Simulation summary

1. the aqueous conversion of [Fe(CN)5(H2O)]³⁻ (octahedral, singlet, ligand bound by 5 C) to [Fe(CN)5]³⁻ (square pyramidal, singlet, ligand bound by 5 C), balanced by liquid water; ligand, in any protonation state: cyanide: PBE0-D3(BJ)/SMD//B3LYP-D4 with no outer waters (remark: not checked against measurements; a species may have a lower form) standard Gibbs free energy change at 25 °C 18.5 kJ/mol
2. aqueous conversion of [Ti(H2NSO3)(OH)3(H2O)2] (distorted octahedral, singlet, ligand bound by 1 amide N) to [Ti(H2NSO3)(OH)3(H2O)2] (octahedral, singlet, ligand bound by 1 sulfuryl O), ligand, in any protonation state: sulfamate: LC-ωPBE-D3(BJ)/SMD//B3LYP-D4 with no outer waters (remark: not checked against measurements) standard Gibbs free energy change at 25 °C -8.9 kJ/mol
3. aqueous conversion of [Zr(H2PO4)(OH)(H2O)6]²⁺ (dodecahedral, singlet, ligand bound by 1 phosphoryl O, protonated at phosphoryl O ×2) to [Zr(H2PO4)(OH)(H2O)5]²⁺ (pentagonal bipyramidal, singlet, ligand bound by 1 phosphoryl O, protonated at phosphoryl O ×2), balanced by liquid water; ligand, in any protonation state: phosphate: LC-ωPBE-D3(BJ)/SMD//B3LYP-D4 with no outer waters (remark: not checked against measurements) standard Gibbs free energy change at 25 °C -4.9 kJ/mol
4. aqueous conversion of [Pb(C6H4O2)(H2O)2] (distorted seesaw, singlet, ligand bound by 2 phenolic O) to [Pb(C6H4O2)] (bent, singlet, ligand bound by 2 phenolic O), balanced by liquid water; ligand, in any protonation state: catecholate: PBE0-D3(BJ)/SMD//B3LYP-D4 with no outer waters (remark: not checked against measurements) standard Gibbs free energy change at 25 °C -3.4 kJ/mol
5. aqueous conversion of [Bi(NH2OH)(H2O)7]³⁺ (dodecahedral, singlet, ligand bound by 1 O on N, protonated at amine N) to [Bi(NH2OH)(H2O)8]³⁺ (tricapped trigonal prismatic, singlet, ligand bound by 1 amine N, protonated at O on N), balanced by liquid water; ligand, in any protonation state: hydroxylamine: PBE0-D3(BJ)/SMD//B3LYP-D4 with no outer waters (remark: not checked against measurements) standard Gibbs free energy change at 25 °C 26.2 kJ/mol
6. aqueous conversion of [Hg(NH3)(OH)(H2O)2]⁺ (distorted seesaw, singlet) to [Hg(NH3)(OH)(H2O)]⁺ (T-shaped, singlet), balancing H2O in the liquid state: r²SCAN-D4/SMD//B3LYP-D4 with no outer waters (remark: not checked against measurements) standard Gibbs free energy change at 25 °C -2.5 kJ/mol
7. aqueous conversion of [Zn(CN)(H2O)5]⁺ (octahedral, singlet, ligand bound by 1 C) to [Zn(CN)(H2O)4]⁺ (trigonal bipyramidal, singlet, ligand bound by 1 C), balanced by liquid water; ligand, in any protonation state: cyanide: r²SCAN-D4/SMD//B3LYP-D4 with no outer waters (remark: not checked against measurements) standard Gibbs free energy change at 25 °C -1.5 kJ/mol
8. aqueous conversion of [Ce(C4H4O6)(H2O)6]⁺ (dodecahedral, doublet, ligand bound by 2 carboxyl O, protonated at alcohol O ×2) to [Ce(C4H4O6)(H2O)7]⁺ (capped square antiprismatic, doublet, ligand bound by 2 carboxyl O, protonated at alcohol O ×2), balanced by liquid water; ligand, in any protonation state: L-tartrate: ωB97M-V/SMD//B3LYP-D4 with 12 explicit outer waters and a learned potential's vibrations (remark: not checked against measurements; unsure by about 10 kJ/mol) standard Gibbs free energy change at 25 °C 2.0 kJ/mol
9. aqueous conversion of [Sc(HO2)(H2O)5]²⁺ (distorted pentagonal bipyramidal, singlet, ligand bound by 1 O and 1 OH, protonated at coordinated O) to [Sc(HO2)(H2O)7]²⁺ (dodecahedral, singlet, ligand bound by 1 O, protonated at O), balanced by liquid water; ligand, in any protonation state: peroxide: PBE0-D3(BJ)/SMD//B3LYP-D4 with no outer waters (remark: not checked against measurements) standard Gibbs free energy change at 25 °C 51.3 kJ/mol
10. aqueous conversion of [Ni(C6H4O2)(H2O)4] (octahedral, triplet, ligand bound by 2 phenolic O) to [Ni(C6H4O2)(H2O)3] (square pyramidal, triplet, ligand bound by 2 phenolic O), balanced by liquid water; ligand, in any protonation state: catecholate: PBE0-D3(BJ)/SMD//B3LYP-D4 with no outer waters (remark: not checked against measurements; a structure keeps a stray imaginary mode) standard Gibbs free energy change at 25 °C 9.3 kJ/mol
11. the aqueous conversion of [TiOCl2(H2O)3] (distorted octahedral, singlet) to [TiOCl2(H2O)2] (square pyramidal, singlet), balanced by liquid water: LC-ωPBE-D3(BJ)/SMD//B3LYP-D4 with no outer waters (remark: not checked against measurements; a structure keeps a stray imaginary mode) standard Gibbs free energy change at 25 °C 1.3 kJ/mol
12. the aqueous conversion of [Y(OH)4(H2O)2]⁻ (distorted octahedral, singlet) to [Y(OH)4(H2O)]⁻ (trigonal bipyramidal, singlet), balanced by liquid water: r²SCAN-D4/SMD//B3LYP-D4 with no outer waters (remark: not checked against measurements) standard Gibbs free energy change at 25 °C -5.6 kJ/mol
13. aqueous conversion of [Ru(C2H8N2)(H2O)4]³⁺ (octahedral, doublet, ligand bound by 2 amine N) to [Ru(C2H9N2)(OH)(H2O)4]³⁺ (octahedral, doublet, ligand bound by 1 amine N, protonated at amine N), balanced by liquid water; ligand, in any protonation state: ethylenediamine: PBE0-D3(BJ)/SMD//B3LYP-D4 with no outer waters (remark: not checked against measurements) standard Gibbs free energy change at 25 °C 29.8 kJ/mol
14. the aqueous conversion of [AsCl2(OH)2]⁻ (seesaw, singlet) to [AsOCl2]⁻ (trigonal pyramidal, singlet), balanced by liquid water: PBE0-D3(BJ)/SMD//B3LYP-D4 with no outer waters (remark: not checked against measurements) standard Gibbs free energy change at 25 °C 14.3 kJ/mol
15. aqueous conversion of [Ba(H3SiO4)(H2O)7]⁺ (dodecahedral, singlet, ligand bound by 1 OH, protonated at O ×2 and coordinated O) to [Ba(H3SiO4)(H2O)8]⁺ (capped square antiprismatic, singlet, ligand bound by 1 OH, protonated at O ×2 and coordinated O), balanced by liquid water; ligand, in any protonation state: silicate: LC-ωPBE-D3(BJ)/SMD//B3LYP-D4 with no outer waters (remark: not checked against measurements) standard Gibbs free energy change at 25 °C 9.9 kJ/mol
16. aqueous conversion of [La(C2O4)(H2O)7]⁺ (capped square antiprismatic, singlet, ligand bound by 2 carboxyl O) to [La(C2O4)(H2O)8]⁺ (tricapped trigonal prismatic, singlet, ligand bound by 1 carboxyl O), balanced by liquid water; ligand, in any protonation state: oxalate: r²SCAN-D4/SMD//B3LYP-D4 with no outer waters (remark: not checked against measurements) standard Gibbs free energy change at 25 °C 24.5 kJ/mol
17. aqueous conversion of [GeF(OH)3(H2O)] (trigonal bipyramidal, singlet) to [GeF(OH)3(H2O)2] (octahedral, singlet), balancing H2O in the liquid state: ωB97M-V/SMD//B3LYP-D4 with 12 explicit outer waters and a learned potential's vibrations (remark: not checked against measurements; unsure by about 10 kJ/mol) standard Gibbs free energy change at 25 °C 15.0 kJ/mol
18. aqueous conversion of [NbO(C2H4NO2)(OH)2(H2O)] (distorted octahedral, singlet, ligand bound by 1 amine N and 1 carboxyl O) to [NbO(C2H4NO2)(OH)2] (square pyramidal, singlet, ligand bound by 1 amine N and 1 carboxyl O), balanced by liquid water; ligand, in any protonation state: glycinate: PBE0-D3(BJ)/SMD//B3LYP-D4 with no outer waters (remark: not checked against measurements) standard Gibbs free energy change at 25 °C 5.1 kJ/mol
19. aqueous conversion of [Mn(H2PO4)(H2O)5]⁺ (octahedral, sextet, ligand bound by 1 phosphoryl O, protonated at phosphoryl O ×2) to [Mn(H2PO4)(H2O)4]⁺ (trigonal bipyramidal, sextet, ligand bound by 1 phosphoryl O, protonated at phosphoryl O ×2), balanced by liquid water; ligand, in any protonation state: phosphate: LC-ωPBE-D3(BJ)/SMD//B3LYP-D4 with no outer waters (remark: not checked against measurements) standard Gibbs free energy change at 25 °C 13.4 kJ/mol
20. the aqueous conversion of [MoOCl2(OH)(H2O)2] (distorted octahedral, doublet) to [MoOCl2(OH)(H2O)] (trigonal bipyramidal, doublet), balanced by liquid water: ωB97M-V/SMD//B3LYP-D4 with no outer waters (remark: not checked against measurements) standard Gibbs free energy change at 25 °C 3.8 kJ/mol
21. aqueous conversion of [MoO2Cl2(OH)]²⁻ (trigonal bipyramidal, doublet) to [MoOCl2(OH)3]²⁻ (octahedral, doublet), balancing H2O in the liquid state: PBE0-D3(BJ)/SMD//B3LYP-D4 with no outer waters (remark: not checked against measurements) standard Gibbs free energy change at 25 °C 14.8 kJ/mol
22. change from octahedral [GeF3(OH)(H2O)2] (S = 0) to trigonal bipyramidal [GeF3(OH)(H2O)] (S = 0) in aqueous medium, balancing H2O in the liquid state: PBE0-D3(BJ)/SMD//B3LYP-D4 with no outer waters (remark: not checked against measurements) standard Gibbs free energy change at 25 °C -1.1 kJ/mol
23. aqueous conversion of [CoCl(OH)(H2O)3] (trigonal bipyramidal, quartet) to [CoCl(OH)(H2O)2] (tetrahedral, quartet), balancing H2O in the liquid state: LC-ωPBE-D3(BJ)/SMD//B3LYP-D4 with no outer waters (remark: not checked against measurements) standard Gibbs free energy change at 25 °C -7.2 kJ/mol
24. aqueous conversion of [HfCl4(H2O)2] (octahedral, singlet) to [HfCl4(H2O)4] (dodecahedral, singlet), balancing H2O in the liquid state: ωB97M-V/SMD//B3LYP-D4 with no outer waters (remark: not checked against measurements) standard Gibbs free energy change at 25 °C 29.0 kJ/mol
25. aqueous conversion of [MoO(OH)3(H2O)] (distorted trigonal bipyramidal, doublet) to [MoO(OH)3(H2O)2] (octahedral, doublet), balancing H2O in the liquid state: LC-ωPBE-D3(BJ)/SMD//B3LYP-D4 with no outer waters (remark: not checked against measurements) standard Gibbs free energy change at 25 °C 15.5 kJ/mol
26. aqueous conversion of [Hf(HPO4)(H2O)6]²⁺ (dodecahedral, singlet, ligand bound by 2 phosphoryl O, protonated at phosphoryl O) to [Hf(H2PO4)(OH)(H2O)4]²⁺ (pentagonal bipyramidal, singlet, ligand bound by 2 phosphoryl O, protonated at phosphoryl O ×2), balanced by liquid water; ligand, in any protonation state: phosphate: ωB97M-V/SMD//B3LYP-D4 with no outer waters (remark: not checked against measurements) standard Gibbs free energy change at 25 °C 0.4 kJ/mol
27. the aqueous conversion of [Mn(OH)3(H2O)]⁻ (distorted tetrahedral, sextet) to [Mn(OH)3]⁻ (trigonal planar, sextet), balanced by liquid water: LC-ωPBE-D3(BJ)/SMD//B3LYP-D4 with no outer waters (remark: not checked against measurements) standard Gibbs free energy change at 25 °C 7.1 kJ/mol
28. aqueous conversion of [CuF3(H2O)]⁻ (square planar, doublet) to [CuF3(H2O)2]⁻ (square pyramidal, doublet), balancing H2O in the liquid state: PBE0-D3(BJ)/SMD//B3LYP-D4 with no outer waters (remark: not checked against measurements) standard Gibbs free energy change at 25 °C 6.5 kJ/mol
29. aqueous conversion of [WO(C6H4O2)(C6H5O2)(OH)] (distorted octahedral, singlet, ligand bound by 3 phenolic O and 1 phenolic OH, protonated at coordinated phenolic O) to [WO(C6H4O2)(C6H5O2)(OH)(H2O)] (octahedral, singlet, ligand bound by 3 phenolic O, protonated at phenolic O), balanced by liquid water; ligand, in any protonation state: catecholate: PBE0-D3(BJ)/SMD//B3LYP-D4 with no outer waters (remark: not checked against measurements) standard Gibbs free energy change at 25 °C 11.3 kJ/mol
30. aqueous conversion of [InF(H2O)5]²⁺ (octahedral, singlet) to [InF(H2O)7]²⁺ (dodecahedral, singlet), balancing H2O in the liquid state: r²SCAN-D4/SMD//B3LYP-D4 with no outer waters (remark: not checked against measurements) standard Gibbs free energy change at 25 °C 26.7 kJ/mol
31. aqueous conversion of [Ru(C6H5O7)(OH)(H2O)2]⁻ (octahedral, doublet, ligand bound by 1 alcohol O and 2 carboxyl O, protonated at carboxyl O) to [Ru(C6H4O7)(H2O)3]⁻ (octahedral, doublet, ligand bound by 1 alcohol O and 2 carboxyl O), balanced by liquid water; ligand, in any protonation state: citrate: ωB97M-V/SMD//B3LYP-D4 with no outer waters (remark: not checked against measurements) standard Gibbs free energy change at 25 °C 15.5 kJ/mol
32. conversion of singlet distorted octahedral [Sn(OH)4(H2O)2] to singlet trigonal bipyramidal [Sn(OH)4(H2O)] in aqueous solution, balancing H2O in the liquid state: r²SCAN-D4/SMD//B3LYP-D4 with no outer waters (remark: not checked against measurements) standard Gibbs free energy change at 25 °C 8.9 kJ/mol